formula  space group  method  result
tetragonal Sr2Ir3InSn4  P-4m2  r2SCAN meta-GGA  plasma frequency 4.15 eV; rms Fermi velocity 5.05 ×10⁵ m/s; resistivity times mean free path 15.1 ×10⁻¹⁶ Ω m²; lowest plasma frequency 2.64 eV; highest plasma frequency 4.73 eV; resistivity times mean free path along best axis 11.8 ×10⁻¹⁶ Ω m²
monoclinic IrP4  P21/c  r2SCAN meta-GGA  permittivity at 633 nm (ε1) 9.3; permittivity at 633 nm (ε2) 8.8